DFT results

crystal & system & functional & remark & length of the shortest aluminum–aluminum bond [Å] & Al-Al bond length (max) [Å] & interatomic distance of the Al-C bond (substrate to adsorbate) [Å] \\
\hline
clean Al(111) & surface Al atom (bonded to 9 Al, and to C of the adsorbate; level with the adsorbate-free surface's top heavy atom) beside the adsorbed product of the step Ru(dmbd)(CO)3 → Ru(dmbd)(CO)2* + CO* (dmbd = 2,3-dimethylbutadiene), areal coverage of 0.91 per square nanometer & r2SCAN+rVV10 & the product may have lower forms & 2.82 & 2.88 & 2.00 \\